Calculated properties

Mo(NH3)F4_ads → MoF4_ads + NH3_ads on Mo2N(001) (β phase, Mo/N surface termination)
functional: harmonic transition-state theory on r2SCAN+rVV10//rev-vdW-DF2
remark: the same calculation in rev-vdW-DF2 missed its lab check on barriers; may include the slab's own magnetism; the barrier may be too low, as DFT didn't follow the whole path
log10 of the forward rate constant in s⁻¹ (200 °C): 0.8
log10 of the forward rate constant in s⁻¹ (300 °C): 2.8
log10 of the forward rate constant in s⁻¹ (400 °C): 4.3

bond scission of adsorbed CH3N that gives CH2N* and H* on ruthenium (10-11)
functional: harmonic transition-state theory on optB88-vdW//rev-vdW-DF2
remark: the same calculation in rev-vdW-DF2 missed its lab check on barriers
log10 of the forward rate constant in s⁻¹ (200 °C): 5.6
log10 of the forward rate constant in s⁻¹ (300 °C): 6.8
log10 of the forward rate constant in s⁻¹ (400 °C): 7.7
log10 of the backward rate constant in s⁻¹ (300 °C, per site at unit coverages): 6.9

reaction cyclo[CCHCHCHCH]* → cyclo[CCCHCHCH]* + H* on Mo/Si-terminated tetragonal MoSi2(110)
functional: harmonic transition-state theory on rev-vdW-DF2
remark: this method missed its lab check on barriers
log10 of the forward rate constant in s⁻¹ (200 °C): 9.8
log10 of the forward rate constant in s⁻¹ (300 °C): 10.5
log10 of the forward rate constant in s⁻¹ (400 °C): 11.1
log10 of the backward rate constant in s⁻¹ (300 °C, per site at unit coverages): 4.1

dissociation step *CHC(O)CHCO → *OCCHCO + *CH on the (0001) facet of Co
functional: harmonic transition-state theory on RPBE//rev-vdW-DF2
log10 of the forward rate constant in s⁻¹ (200 °C): 10.6
log10 of the forward rate constant in s⁻¹ (300 °C): 11.0
log10 of the forward rate constant in s⁻¹ (400 °C): 11.4
log10 of the backward rate constant in s⁻¹ (300 °C, per site at unit coverages): 6.7

CHCC(a) → CCC(a) + H(a) on the Al-terminated (110) face of Al3Ta
functional: harmonic transition-state theory on r2SCAN+rVV10//rev-vdW-DF2
remark: the same calculation in rev-vdW-DF2 missed its lab check on barriers
log10 of the forward rate constant in s⁻¹ (200 °C): -4.7
log10 of the forward rate constant in s⁻¹ (300 °C): -1.5
log10 of the forward rate constant in s⁻¹ (400 °C): 0.7
log10 of the backward rate constant in s⁻¹ (300 °C, per site at unit coverages): 1.2

the reaction NH2NH* → NH2* + NH* on N-terminated ε-TaN(10-11)
functional: harmonic transition-state theory on optB88-vdW//rev-vdW-DF2
remark: the same calculation in rev-vdW-DF2 missed its lab check on barriers
log10 of the forward rate constant in s⁻¹ (200 °C): 11.1
log10 of the forward rate constant in s⁻¹ (300 °C): 11.6
log10 of the forward rate constant in s⁻¹ (400 °C): 11.9
log10 of the backward rate constant in s⁻¹ (300 °C, per site at unit coverages): -16.3

the reaction CH3CH2CH2CH* → CH3CH2CH2C* + H* on Rh(211)
functional: harmonic transition-state theory on r2SCAN+rVV10//rev-vdW-DF2
remark: the same calculation in rev-vdW-DF2 missed its lab check on barriers; the slab's lower magnetic state isn't used
log10 of the forward rate constant in s⁻¹ (200 °C): 11.8
log10 of the forward rate constant in s⁻¹ (300 °C): 11.9
log10 of the forward rate constant in s⁻¹ (400 °C): 12.0
log10 of the backward rate constant in s⁻¹ (300 °C, per site at unit coverages): 4.4

reaction Ti(N(CH3)2)2Cl2* → Ti(N(CH3)2)Cl2* + N(CH3)2* on Si-terminated C54-TiSi2(111)
functional: harmonic transition-state theory on r2SCAN+rVV10//rev-vdW-DF2
remark: the same calculation in rev-vdW-DF2 missed its lab check on barriers
log10 of the forward rate constant in s⁻¹ (200 °C): 10.1
log10 of the forward rate constant in s⁻¹ (300 °C): 10.7
log10 of the forward rate constant in s⁻¹ (400 °C): 11.1
log10 of the backward rate constant in s⁻¹ (300 °C, per site at unit coverages): 9.2
log10 of the reaction probability per collision from the gas (300 °C): 0.0

dissociation of adsorbed Cp into adsorbed cyclo[CCHCHCHCH] and an adsorbed H atom on Mo(110)
functional: harmonic transition-state theory on RPBE//rev-vdW-DF2
log10 of the forward rate constant in s⁻¹ (200 °C): 5.9
log10 of the forward rate constant in s⁻¹ (300 °C): 7.1
log10 of the forward rate constant in s⁻¹ (400 °C): 8.0
log10 of the backward rate constant in s⁻¹ (300 °C, per site at unit coverages): 3.9

the reaction IrH(CO)2* → Ir(CO)2* + H* on Ir(111)
functional: harmonic transition-state theory on r2SCAN+rVV10//rev-vdW-DF2
remark: the same calculation in rev-vdW-DF2 missed its lab check on barriers
log10 of the forward rate constant in s⁻¹ (200 °C): 10.9
log10 of the forward rate constant in s⁻¹ (300 °C): 11.1
log10 of the forward rate constant in s⁻¹ (400 °C): 11.4
log10 of the backward rate constant in s⁻¹ (300 °C, per site at unit coverages): 11.3

the reaction AlH2* → AlH* + H* on Al/Ni-terminated NiAl(110)
functional: harmonic transition-state theory on rev-vdW-DF2
remark: this method missed its lab check on barriers
log10 of the forward rate constant in s⁻¹ (200 °C): 12.4
log10 of the forward rate constant in s⁻¹ (300 °C): 12.5
log10 of the forward rate constant in s⁻¹ (400 °C): 12.6
log10 of the backward rate constant in s⁻¹ (300 °C, per site at unit coverages): 11.5

SiICH2CHCH2* → CH2CHCH2* + SiI* step on the Ni-terminated (100) facet of δ-Ni2Si, indexed with b < a < c
functional: harmonic transition-state theory on optB88-vdW//rev-vdW-DF2
remark: the same calculation in rev-vdW-DF2 missed its lab check on barriers; the saddle has no imaginary mode on a rigid slab; an earlier saddle may be higher
log10 of the forward rate constant in s⁻¹ (200 °C): 6.0
log10 of the forward rate constant in s⁻¹ (300 °C): 7.3
log10 of the forward rate constant in s⁻¹ (400 °C): 8.2

dissociation of adsorbed Hf(NH)Br2 into adsorbed HfNBr2 and H on the Hf/N-terminated HfN(100) surface
functional: harmonic transition-state theory on optB88-vdW//rev-vdW-DF2
remark: the same calculation in rev-vdW-DF2 missed its lab check on barriers; the program warned about an electronic state; the barrier may be too low, as DFT didn't follow the whole path
log10 of the forward rate constant in s⁻¹ (200 °C): 3.1
log10 of the forward rate constant in s⁻¹ (300 °C): 4.7
log10 of the forward rate constant in s⁻¹ (400 °C): 5.9
log10 of the backward rate constant in s⁻¹ (300 °C, per site at unit coverages): 3.5

Si2Cl6(ads) → 2 SiCl3(ads) on CoSi2(111) with Si termination
functional: harmonic transition-state theory on RPBE//rev-vdW-DF2
remark: only an estimate, as no saddle converged; the reactant is unbound in this method, so this means little
log10 of the forward rate constant in s⁻¹ (200 °C): -8.9
log10 of the forward rate constant in s⁻¹ (300 °C): -5.1
log10 of the forward rate constant in s⁻¹ (400 °C): -2.4

dissociation step *CH3CH → *CH3 + *CH on the (111) facet of Ni
functional: harmonic transition-state theory on RPBE//rev-vdW-DF2
log10 of the forward rate constant in s⁻¹ (200 °C): 2.2
log10 of the forward rate constant in s⁻¹ (300 °C): 4.1
log10 of the forward rate constant in s⁻¹ (400 °C): 5.4
log10 of the backward rate constant in s⁻¹ (300 °C, per site at unit coverages): 4.9

reaction NbH3(Cp)* → NbH3* + (Cp)* on Si-terminated NbSi2(10-12)
functional: harmonic transition-state theory on r2SCAN+rVV10//rev-vdW-DF2
remark: the same calculation in rev-vdW-DF2 missed its lab check on barriers; the surface itself rearranges; only an estimate, as no saddle converged
log10 of the forward rate constant in s⁻¹ (200 °C): -20.1
log10 of the forward rate constant in s⁻¹ (300 °C): -14.2
log10 of the forward rate constant in s⁻¹ (400 °C): -10.1
log10 of the backward rate constant in s⁻¹ (300 °C, per site at unit coverages): -0.2